C11H8O4 (space group P-1) was studied in r2SCAN+rVV10, where its average volume of carbon atoms by Bader partitioning equals 9.2 Å3, its average volume of hydrogen atoms by Bader partitioning equals 6.0 Å3 and its average volume of oxygen atoms by Bader partitioning equals 15.3 Å3. Mg2 S3 Y1 (space group P3̄m1) was studied in r2SCAN, where its average volume of yttrium atoms by Bader partitioning equals 15.5 Å3, its average volume of magnesium atoms by Bader partitioning equals 5.7 Å3 and its average volume of sulfur atoms by Bader partitioning equals 28.8 Å3. Within r2SCAN, Ba1 Mg3 Rh2 (space group Cmcm) is found to have an average volume of barium atoms by Bader partitioning of 28.6 Å3, an average volume of magnesium atoms by Bader partitioning of 9.1 Å3 and an average volume of rhodium atoms by Bader partitioning of 37.8 Å3. Ba₂(C₂HO₄)₂(C₂O₄)·2H₂O (space group P2₁/c) was studied in r2SCAN+rVV10, where its average volume of barium atoms by Bader partitioning equals 24.1 Å3, its average volume of hydrogen atoms by Bader partitioning equals 1.6 Å3, its average volume of carbon atoms by Bader partitioning equals 5.3 Å3 and its average volume of oxygen atoms by Bader partitioning equals 16.8 Å3. Within r2SCAN+rVV10, Ag1 I6 K2 Rb3 (space group C2/m) is found to have an average volume of rubidium atoms by Bader partitioning of 30.4 Å3, an average volume of potassium atoms by Bader partitioning of 22.5 Å3, an average volume of silver atoms by Bader partitioning of 23.2 Å3 and an average volume of iodine atoms by Bader partitioning of 57.6 Å3. Within r2SCAN, ordered K₀.₇₅Na₀.₂₅H (space group Cmmm) is found to have an average volume of potassium atoms by Bader partitioning of 23.1 Å3, an average volume of sodium atoms by Bader partitioning of 11.6 Å3 and an average volume of hydrogen atoms by Bader partitioning of 20.6 Å3. Al1 Fe1 In2 O6 (space group R3) was studied in r2SCAN+U, where its average volume of iron atoms by Bader partitioning equals 7.7 Å3, its average volume of indium atoms by Bader partitioning equals 11.7 Å3, its average volume of aluminum atoms by Bader partitioning equals 3.3 Å3 and its average volume of oxygen atoms by Bader partitioning equals 12.3 Å3. Within r2SCAN+rVV10, GaS (space group R3m) is found to have an average volume of gallium atoms by Bader partitioning of 15.5 Å3 and an average volume of sulfur atoms by Bader partitioning of 27.5 Å3. Within r2SCAN+rVV10, Ca2 Cl9 Cs3 Mg1 (space group P3̄m1) is found to have an average volume of cesium atoms by Bader partitioning of 37.2 Å3, an average volume of calcium atoms by Bader partitioning of 12.6 Å3, an average volume of magnesium atoms by Bader partitioning of 5.5 Å3 and an average volume of chlorine atoms by Bader partitioning of 32.4 Å3. Within r2SCAN, Ag3 As2 Ba1 (space group C2/m) is found to have an average volume of barium atoms by Bader partitioning of 26.8 Å3, an average volume of silver atoms by Bader partitioning of 19.6 Å3 and an average volume of arsenic atoms by Bader partitioning of 25.4 Å3. Within r2SCAN, Al1 Dy1 O3 (space group Pnma) is found to have an average volume of dysprosium atoms by Bader partitioning of 12.5 Å3, an average volume of aluminum atoms by Bader partitioning of 3.1 Å3 and an average volume of oxygen atoms by Bader partitioning of 11.7 Å3. As2 B1 Fe1 O6 (space group C2/c) was studied in r2SCAN+U+rVV10, where its average volume of iron atoms by Bader partitioning equals 8.5 Å3, its average volume of boron atoms by Bader partitioning equals 1.2 Å3, its average volume of arsenic atoms by Bader partitioning equals 15.7 Å3 and its average volume of oxygen atoms by Bader partitioning equals 14.3 Å3. Within r2SCAN+rVV10, Ba5Bi2P (space group Pnma) is found to have an average volume of barium atoms by Bader partitioning of 33.4 Å3, an average volume of bismuth atoms by Bader partitioning of 58.6 Å3 and an average volume of phosphorus atoms by Bader partitioning of 43.5 Å3. Within r2SCAN+U, Mn1 O3 Pm1 (space group Pnma) is found to have an average volume of promethium atoms by Bader partitioning of 15.2 Å3, an average volume of manganese atoms by Bader partitioning of 7.7 Å3 and an average volume of oxygen atoms by Bader partitioning of 12.3 Å3. Within r2SCAN+U+rVV10, FrFe2Cl8 (space group C2/m) is found to have an average volume of francium atoms by Bader partitioning of 41.7 Å3, an average volume of iron atoms by Bader partitioning of 10.8 Å3 and an average volume of chlorine atoms by Bader partitioning of 32.8 Å3. Within r2SCAN, Ag1 Ba8 Pd5 (space group I4̄) is found to have an average volume of barium atoms by Bader partitioning of 30.6 Å3, an average volume of palladium atoms by Bader partitioning of 39.7 Å3 and an average volume of silver atoms by Bader partitioning of 40.7 Å3. Ag1 O8 Sr1 W2 (space group P1̄) was studied in r2SCAN, where its average volume of silver atoms by Bader partitioning equals 17.3 Å3, its average volume of strontium atoms by Bader partitioning equals 17.3 Å3, its average volume of tungsten atoms by Bader partitioning equals 9.2 Å3 and its average volume of oxygen atoms by Bader partitioning equals 14.4 Å3. NaHoSe2 (space group R-3m) was studied in r2SCAN+rVV10, where its average volume of sodium atoms by Bader partitioning equals 9.4 Å3, its average volume of holmium atoms by Bader partitioning equals 15.8 Å3 and its average volume of selenium atoms by Bader partitioning equals 36.9 Å3. Within r2SCAN, BaCaSn3 (space group Cmce) is found to have an average volume of barium atoms by Bader partitioning of 30.9 Å3, an average volume of calcium atoms by Bader partitioning of 15.7 Å3 and an average volume of tin atoms by Bader partitioning of 39.8 Å3. Ce2 Cs2 Pb1 Se6 (space group C2/m) was studied in r2SCAN+rVV10, where its average volume of cesium atoms by Bader partitioning equals 39.2 Å3, its average volume of lead atoms by Bader partitioning equals 26.4 Å3, its average volume of cerium atoms by Bader partitioning equals 19.7 Å3 and its average volume of selenium atoms by Bader partitioning equals 38.7 Å3. Within r2SCAN, Li2 O8 W2 Zn1 (space group P1̄) is found to have an average volume of lithium atoms by Bader partitioning of 3.0 Å3, an average volume of zinc atoms by Bader partitioning of 8.7 Å3, an average volume of tungsten atoms by Bader partitioning of 9.0 Å3 and an average volume of oxygen atoms by Bader partitioning of 12.9 Å3. Within r2SCAN+rVV10, Ge2 Pt1 S2 Te2 (space group C2/m) is found to have an average volume of platinum atoms by Bader partitioning of 20.6 Å3, an average volume of germanium atoms by Bader partitioning of 16.7 Å3, an average volume of tellurium atoms by Bader partitioning of 28.8 Å3 and an average volume of sulfur atoms by Bader partitioning of 27.0 Å3. Au2 Y1 Zn6 (space group P4/mmm) was studied in r2SCAN, where its average volume of yttrium atoms by Bader partitioning equals 15.5 Å3, its average volume of gold atoms by Bader partitioning equals 25.4 Å3 and its average volume of zinc atoms by Bader partitioning equals 14.4 Å3. Ga1 Se8 Ti5 (space group P1) was studied in r2SCAN, where its average volume of gallium atoms by Bader partitioning equals 26.3 Å3, its average volume of titanium atoms by Bader partitioning equals 10.3 Å3 and its average volume of selenium atoms by Bader partitioning equals 28.2 Å3.